bare (10-10) facet of GaN, band of the Ga-N stretch of N bonded to three Ga and Hf (one mode per cell) at the reacting site after the step Hf(NMe2)4 → Hf(NMe2)3* + NMe2*, 1.0 nm² cell by rev-vdW-DF2 (remark: not checked against measurements; the product may have lower forms) => infrared band strength per cell for out-of-plane polarisation 39 km/mol